According to MACE-MPA-0+D3(BJ) (machine-learned potential), YHf2NbO8 (space group I-4m2) has a formation energy of -3.16 eV per atom.
At the DFT (PBEsol) level, Rh5TlAl4 (space group P4/mmm) shows a formation energy of -0.86 eV per atom.
According to r2SCAN meta-GGA, Mg4N2Se (space group Cmcm) has a formation energy of -0.98 eV per atom.
At the DFT (PBEsol) level, Zr3TiC2In2 (space group P3m1) shows a formation energy of -0.76 eV per atom.